Simulation summary

## one Co atom on free-standing monolayer 1T-PtSe2 with one Pt vacancy
rev-vdW-DF2 on r²SCAN+rVV10 geometries results
remark: not checked against measurements; the top is a crossing of two electronic states; a trap on the path costs more to leave; from below, a trap on the path costs more to leave; leaving the opening costs more; this method shows no barrier at that structure
permeation barrier through the sheet from the upper side, relative to the adsorption site where the atom lands: -0.03 eV

## one cesium atom on free-standing monolayer 1H-TaS₂ with oxygen in place of one sulfur of the upper face
RPBE on rev-vdW-DF2 geometries results
remark: not checked against measurements
permeation barrier through the sheet from the upper side, relative to the adsorption site where the atom lands: 8.66 eV
crossing barrier from the lower face to the upper face, with the landed adatom as initial state: 8.47 eV

## one H atom on free-standing graphene with a divacancy rebuilt as three pentagons and three heptagons
RPBE-D3(0) on r²SCAN+rVV10 geometries results
remark: r2SCAN+rVV10 missed the one such barrier measured; bonds of the sheet break open; partly strain, at r2SCAN+rVV10's lattice constant
activation barrier for migration from the landing site through the 2D layer: 2.81 eV
TS energy for crossing the sheet (free-atom reference): 0.32 eV
transition-state energy for passing through the sheet, relative to ½ H₂: 2.61 eV
transition-state energy for passing through, relative to an adatom on the pristine sheet: 1.15 eV

## one cesium atom on free-standing monolayer 1H-MoTe₂ with oxygen in place of one tellurium of the upper face
RPBE on r²SCAN+rVV10 geometries results
remark: not checked against measurements
permeation barrier through the sheet from the upper side, relative to the adsorption site where the atom lands: 6.88 eV
crossing barrier from the lower face to the upper face, with the landed adatom as initial state: 6.44 eV

## one Ta adatom on free-standing monolayer 1H-MoS₂ with two S vacancies, one per face at the closest possible separation, under 4% biaxial tensile strain
r²SCAN+rVV10 results
remark: not checked against measurements; leaving the opening costs more
ΔE‡ for passage through the sheet, relative to the landing site: 1.82 eV

## single Zr atom on freestanding monolayer 1H-MoS₂ with a top-and-bottom S pair both substituted by O
HSE06+rVV10 on r²SCAN+rVV10 geometries results
remark: not checked against measurements; assumes that the spin changes freely
ΔE‡ for passage through the sheet, relative to the landing site: 1.88 eV

## Pb/1T-PtSe₂ monolayer with one upper-face Se monovacancy (one Pb atom, no substrate)
HSE06+rVV10 on r²SCAN+rVV10 geometries results
remark: not checked against measurements; may not be converged; assumes that the spin changes freely
permeation barrier through the sheet from the upper side, relative to the adsorption site where the atom lands: 3.02 eV
crossing barrier from the lower face to the upper face, with the landed adatom as initial state: 2.12 eV

## one Ga atom on a free-standing 1H-WSe₂ sheet with a WSe3 vacancy complex cut from the top side, three Se neighbours of the missing W being absent
rev-vdW-DF2 on r²SCAN+rVV10 geometries results
remark: not checked against measurements; a trap on the path costs more to leave; from below, a trap on the path costs more to leave; leaving the opening costs more
permeation barrier through the sheet from the upper side, relative to the adsorption site where the atom lands: 0.42 eV
crossing barrier from the lower face to the upper face, with the landed adatom as initial state: 0.33 eV

## one Fe atom on free-standing monolayer h-BN with a six-atom hole (one ring) whose 6 rim atoms each carry one H
r²SCAN+rVV10 results
remark: not checked against measurements; assumes that the spin changes freely
ΔE‡ for passage through the sheet, relative to the landing site: 0.71 eV

## isolated F atom on unsupported monolayer WSe₂ (1H phase) with one upper-surface Se vacancy
HSE06-D3(BJ) on r²SCAN+rVV10 geometries results
remark: r2SCAN+rVV10 missed the one such barrier measured; bonds of the sheet break open; the atom probably desorbs more easily than it passes; partly strain, at r2SCAN+rVV10's lattice constant
E_b (from above, from the landing site): 5.28 eV
below-to-above crossing barrier from the landing site: 2.59 eV

## single Nb atom on freestanding monolayer 1H-MoS₂ with a top-and-bottom S pair both substituted by O
r²SCAN+rVV10 results
remark: not checked against measurements; a trap on the path costs more to leave
ΔE‡ for passage through the sheet, relative to the landing site: 2.09 eV

## one O atom on free-standing monolayer h-BN with a 21.8° tilt boundary of pentagons and heptagons, with B-B bonds, the relaxed defect's two sides differ, and one is called the upper
r²SCAN+rVV10 results
remark: r2SCAN+rVV10 missed the one such barrier measured; bonds of the sheet break open; only between two bound sites, not for getting free; leaving the opening costs more
E_b (from above, from the landing site): 2.24 eV
below-to-above crossing barrier from the landing site: 1.30 eV

## individual Br atom on an unsupported graphene layer without defects
rev-vdW-DF2 on r²SCAN+rVV10 geometries results
remark: r2SCAN+rVV10 missed the one such barrier measured; bonds of the sheet break open; the atom probably desorbs more easily than it passes; partly strain, at r2SCAN+rVV10's lattice constant
activation barrier for migration from the landing site through the 2D layer: 14.06 eV

## one Mg atom on an ideal, vacancy-free GaS ML membrane (freestanding)
r²SCAN+rVV10 results
remark: not checked against measurements; the highest hop lies on one face, not in the crossing
ΔE‡ for passage through the sheet, relative to the landing site: 1.25 eV

## single Sc atom on Se-deficient freestanding monolayer GaSe, one Se atom removed from the top surface
rev-vdW-DF2 on r²SCAN+rVV10 geometries results
remark: not checked against measurements; may not be converged; a trap on the path costs more to leave; from below, a trap on the path costs more to leave; leaving the opening costs more
permeation barrier through the sheet from the upper side, relative to the adsorption site where the atom lands: 0.91 eV
crossing barrier from the lower face to the upper face, with the landed adatom as initial state: 0.48 eV

## one C atom on free-standing graphene with a divacancy whose 4 rim atoms are replaced by N and O in turn
RPBE-D3(0) on r²SCAN+rVV10 geometries results
remark: r2SCAN+rVV10 missed the one such barrier measured; only between two bound sites, not for getting free; assumes that the spin changes freely; leaving the opening costs more; changing places with one of the sheet's atoms may be far easier; partly strain, at r2SCAN+rVV10's lattice constant
activation barrier for migration from the landing site through the 2D layer: 1.25 eV

## one Re atom on free-standing graphene with a divacancy rebuilt as three pentagons and three heptagons
r²SCAN+rVV10 results
remark: not checked against measurements
ΔE‡ for passage through the sheet, relative to the landing site: 1.88 eV

## one hafnium atom on free-standing monolayer 1H-MoTe₂ with oxygen in place of one tellurium of the upper face
HSE06+rVV10 on r²SCAN+rVV10 geometries results
remark: not checked against measurements; the top is a crossing of two electronic states; the atom pulls one of the sheet's from its place; from below, a trap on the path costs more to leave; assumes that the spin changes freely
permeation barrier through the sheet from the upper side, relative to the adsorption site where the atom lands: 4.45 eV
crossing barrier from the lower face to the upper face, with the landed adatom as initial state: 0.22 eV

## one F atom on free-standing monolayer h-BN with a four-atom hole (one N and its three neighbours)
r²SCAN+rVV10 results
remark: r2SCAN+rVV10 missed the one such barrier measured; bonds of the sheet break open; a lower site may be missing; only between two bound sites, not for getting free; leaving the opening costs more
activation barrier for migration from the landing site through the 2D layer: 0.51 eV

## lone Hf atom on a free-standing 1H-MoS₂ sheet, one layer thick, with Re substituting for one Mo
r²SCAN+rVV10 results
remark: not checked against measurements
ΔE‡ for passage through the sheet, relative to the landing site: 1.59 eV

## isolated O atom on unsupported monolayer WSe₂ (1H phase) with one upper-surface Se vacancy
rev-vdW-DF2 on r²SCAN+rVV10 geometries results
remark: r2SCAN+rVV10 missed the one such barrier measured; a lower site may be missing; the highest hop lies on one face, not in the crossing; partly strain, at r2SCAN+rVV10's lattice constant
E_b (from above, from the landing site): 6.20 eV
below-to-above crossing barrier from the landing site: 1.27 eV

## single Cd atom on Se-deficient freestanding monolayer GaSe, one Se atom removed from the top surface
r²SCAN+rVV10 results
remark: not checked against measurements
permeation barrier through the sheet from the upper side, relative to the adsorption site where the atom lands: 1.58 eV
crossing barrier from the lower face to the upper face, with the landed adatom as initial state: 1.42 eV

## single Sr atom on S-deficient freestanding monolayer 1T-PtS₂, with a closest pair of S atoms removed from the top and bottom surfaces
rev-vdW-DF2 on r²SCAN+rVV10 geometries results
remark: not checked against measurements; the empty opening is metastable
ΔE‡ for passage through the sheet, relative to the landing site: 2.52 eV

## one Sc atom on free-standing monolayer h-BN with a 21.8° tilt boundary of pentagons and heptagons, with N-N bonds
RPBE on r²SCAN+rVV10 geometries results
remark: not checked against measurements; a trap on the path costs more to leave; from below, a trap on the path costs more to leave; the highest hop lies on one face, not in the crossing
permeation barrier through the sheet from the upper side, relative to the adsorption site where the atom lands: 0.82 eV
crossing barrier from the lower face to the upper face, with the landed adatom as initial state: 1.06 eV

## single Au atom on freestanding 1H-phase MoSe₂ monolayer with both Se atoms removed from each of two neighbouring columns
rev-vdW-DF2 on r²SCAN+rVV10 geometries results
remark: not checked against measurements; leaving the opening costs more
ΔE‡ for passage through the sheet, relative to the landing site: 0.84 eV

## one Cs atom on free-standing monolayer 1T-PtSe2 with two Se vacancies, one in each face and as close as they can be
RPBE on r²SCAN+rVV10 geometries results
remark: not checked against measurements
ΔE‡ for passage through the sheet, relative to the landing site: 3.78 eV

## Mo/1T-SnS₂ monolayer with one upper-face S monovacancy (one Mo atom, no substrate)
HSE06+rVV10 on r²SCAN+rVV10 geometries results
remark: not checked against measurements; a trap on the path costs more to leave; from below, a trap on the path costs more to leave
permeation barrier through the sheet from the upper side, relative to the adsorption site where the atom lands: 0.60 eV
crossing barrier from the lower face to the upper face, with the landed adatom as initial state: 0.86 eV

## Zr/1T-HfS₂ monolayer with one upper-face S monovacancy (one Zr atom, no substrate)
rev-vdW-DF2 on r²SCAN+rVV10 geometries results
remark: not checked against measurements; may not be converged; from below, a trap on the path costs more to leave
permeation barrier through the sheet from the upper side, relative to the adsorption site where the atom lands: 1.94 eV
crossing barrier from the lower face to the upper face, with the landed adatom as initial state: 2.32 eV

## one Si atom on free-standing monolayer hexagonal BN containing one divacancy
r²SCAN+rVV10 results
remark: r2SCAN+rVV10 missed the one such barrier measured; a trap on the path costs more to leave; only between two bound sites, not for getting free; leaving the opening costs more
activation barrier for migration from the landing site through the 2D layer: 0.25 eV